Calculated properties

Task: estimate the HSEsol result for C3 Ge1 Si4 in P-43m (at 3 GPa).
Answer: calculated electronic band gap 0.00 eV

Task: estimate the r2SCANh+SOC result for Cu2 S1 Sc2 Te3 in C2 (+1% biaxial strain in the (100) plane).
Answer: calculated electronic band gap 0.39 eV

Q: What does r2SCAN+SOC give for Pd1 Y3 Zn2 in P4/mmm?
A: The calculated electronic band gap is 0.00 eV.

Task: estimate the DFT-HSE06 result for In1 Ti4 in Immm.
Answer: calculated electronic band gap 0.00 eV

Task: estimate the rVV10 result for Ge1 Se3 Sn1 in R-3.
Answer: calculated electronic band gap 0.00 eV

Task: estimate the DFT-HSE06 result for Mn1 P1 Zn1 in P4/nmm (remark: doubtful: it relaxed to a cell whose proportions differ from the given one's by over 8%).
Answer: calculated electronic band gap 0.00 eV

Task: estimate the DFT-HSE06 result for Co1 O6 Pt3 in Cmmm (at 8 GPa) (remark: not the ground state).
Answer: calculated electronic band gap 1.34 eV

Task: estimate the DFT-PBEsol result for Cu1 O5 Sr3 Zn1 in Imm2.
Answer: calculated electronic band gap 0.00 eV

Q: What does evGW0@r2SCAN give for Cu2 I4 Rb1 Tl1 in I222?
A: The calculated electronic band gap is 4.15 eV.

Task: estimate the HSE12s result for LuIr in P63/mmc (+2.4% uniaxial strain along [0001]).
Answer: calculated electronic band gap 0.00 eV

Task: estimate the PBEsol+DMFT result for Nb1 Pt4 Zn3 in I4/mmm.
Answer: calculated electronic band gap 0.00 eV

Task: estimate the HISS result for Al2 Nb1 Pt1 in P4/mmm (+1.5% uniaxial strain along [001]).
Answer: calculated electronic band gap 0.00 eV